Computed values

| compound | space group | system | theory | remark | result |
|---|---|---|---|---|---|
| polar orthorhombic (Pca21) Hf0.5Zr0.5O2 with Sc on 12.5% of the cation sites and compensating vacancies on 3.12% of the O sites | - | stress-free, one quasi-random Hf14Zr14Sc4O62 cell, single domain, axis 1 the long one and 3 along the polarization as counted from fluorite | r2SCAN+rVV10 | - | clamped-ion elastic stiffness C33 444 GPa |
| diamond cubic elemental silicon | Fd-3m, cubic | substitutional Mn (MnSi), charge -2, spin 5/2, about Td symmetry, nucleus: Si with 4 Si at 2.34 to 2.36 Å, 5.96 Å from the atom with the most spin, mean of 12 alike | HSE06 hybrid DFT | the isotropic part lacks core polarization | ²⁹Si A-tensor principal component of least magnitude -2.08 MHz; intermediate-magnitude principal value of the ²⁹Si hyperfine tensor -2.12 MHz; ²⁹Si A-tensor eigenvalue of greatest magnitude -2.90 MHz |
| the gas-phase abstraction ZnCl2 + SiH3 → ZnCl + SiH3Cl | - | - | ωB97X-D3(BJ) | - | activation entropy at 298 K and 1 bar relative to the separated reactants on the doublet surface -122.3 J/(mol K); vibrational zero-point component of Δ‡H on the doublet PES referenced to the separated reactants 7.7 kJ mol⁻¹ |
| bare (101) surface of anatase TiO2 | - | ordered monolayer of the thiol C11H24OS (R-SH → RS* + H*, R = 11-hydroxyundecyl, H* on a surface anion), 2.58 molecules per nm², 1 per cell | rev-vdW-DF2 | protons moved, so the layer isn't quite the equation's product | number of tail bonds in the gauche conformation 0 per cell; average number of bonds to the surface 1 per molecule; length of the bond between the molecule's sulfur atom and the surface titanium atom 2.73 Å |
| Al replacing Si at the Σ5 (210) symmetric tilt boundary about [001] in fluorite-structured NiSi2 | - | one solute atom per 1.30 nm² | r2SCAN meta-GGA | not checked against measurements | minimum segregation energy over all sites, relative to a substitutional site in bulk NiSi2 (negative if bound) 0.04 eV |
| amorphous silicon oxycarbide with 9% C and no H (modelled as Si42C10O64) | - | one Cl2 molecule, at one cell's bottleneck, in a ring of 12 Si, 2 C and 10 O atoms, centred 2.88 Å from the nearest atom of the undisturbed glass, closest contact Cl to O 2.93 Å | r2SCAN+rVV10 | the glass is a bond-switching model; for the intact gas, which may also react with the glass; the top is approximate, as no saddle converged | jump distance 3.1 Å; max net atomic shift over the hop (glass atoms only) 0.2 Å; energy barrier for that single jump from its higher-energy side at coarser settings 0.06 eV; diffusion barrier of that individual hop from its more stable site, with coarser settings 0.27 eV |
| clean Mo(110) surface | - | N atom (in NH2; bonded to 2 H, and to 2 Mo of the surface) of the adsorbed product of the step NH3 → NH2* + H* (NH3 dissociates at a bond to H), coverage 0.89 per nm² | r2SCAN+rVV10 | the product may have lower forms | d(N–H) 1.02 Å; closest N–Mo contact distance to the surface 2.16 Å; maximum N–Mo bond distance to the substrate 2.17 Å; height relative to the topmost heavy atom of the surface before adsorption 1.8 Å |
| a single Ru adatom on one layer of pseudomorphic Au on W(110) | - | - | DFT (PBEsol) | not checked against measurements; the added element's arrangement is assumed | lowest-barrier direction's hop activation energy 0.529 eV; exchange diffusion barrier with a surface atom 0.687 eV |
| a-HfO2 slab with 6.7 surface OH per nm² | - | bis(ethylcyclopentadienyl)ruthenium adsorbed on a full inhibitor layer of acetic acid (bound by AcOH + OH* → C2H3O2* + H2O; 6.7 per nm²), less one molecule per cell,, 1.19 nm² cell | r2SCAN+rVV10 | not checked against measurements; one patch of a glass that a learned potential made | molecular adsorption energy (negative if bound) -0.68 eV |
| the gas-phase dissociative electron attachment e⁻ + MoCpCl(CO) → MoCl(CO) + Cp⁻ | - | - | r2SCAN-D4//ωB97X-D3(BJ) | not checked against measurements | thermodynamic threshold energy at 0 K 1.99 eV |
| amorphous InGaZnO4 quenched at 270 K/ps | - | Ga atom (bonded to 4 O; to 5 O without the defect; 3.21 Å from the defect) at interstitial H (charge -1; as a hydroxyl; nearest metals Ga at 2.6 Å, Zn at 2.6 Å, Ga at 2.7 Å, Zn at 2.7 Å and In at 3.0 Å) | HSE06 on r2SCAN geometries | such values missed their lab check; a learned potential made the glass; it may ionize in a larger cell; metals trap two of the electrons, and in HSE06 such forms are almost never as stable as charge +1; includes a lasting rearrangement of the glass | C_Q (e²qQ/h) of ⁷¹Ga 24.8 MHz |
| CCHCHCHCCH2CH2CO on Rh(211) | - | - | rev-vdW-DF2 | this method missed its lab check | reaction energy to form it from the gases CH4, H2O and H2 6.76 eV |
| COOH adsorbed on the Ru(0001) surface with 1.3 preadsorbed EtCp ligands per nm² | - | 1.59 nm² cell | rev-vdW-DF2 | this method missed its lab check on clean surfaces | reaction energy to form it from the gases H2O, CH4 and H2 0.88 eV |
| H2O/2OH defect from one additional water molecule in amorphous In-Ga-Zn-O (cation composition 2:3:1) | - | at a site beside a void where it rests at charge 0 as two hydroxyls, with O bonded to Ga at 1.92 Å, In at 2.26 Å, and O bonded to Ga at 1.85 Å, In at 2.28 Å, Fermi level at the conduction band minimum, against water vapour | DD-PBE0 | a learned potential made the glass; not checked against measurements, and a related check on crystals missed; without dispersion; one site in one model | E_form, charge state 0 -1.04 eV |
| t-phase (P42/nmc) Hf0.5Zr0.5O2 with Gd and Ti dopants on 12.5% and 6.25% of the cation sites and compensating vacancies on 3.12% of the O sublattice | - | stress-free, one quasi-random Hf13Zr13Gd4Ti2O62 cell | HSE06 on r2SCAN+rVV10 geometries | not checked against measurements; the tetragonal cell is distorted, and is tetragonal only on average; 4f levels left out | calculated band gap (counting any defect levels) 5.1 eV |
| F-substituted TiSi(210) (one Si replaced in the terminating Si/Ti plane) | - | axes b < c < a, F relaxes off the site | rev-vdW-DF2 | - | Δz of F from the topmost clean-surface atoms (positive outward) 0.65 Å; F off-centering distance 1.43 Å; nearest-neighbor F–Ti distance 1.99 Å; Bader charge of the fluorine atom -0.76 e; maximum host-atom displacement Δr_max 0.18 Å |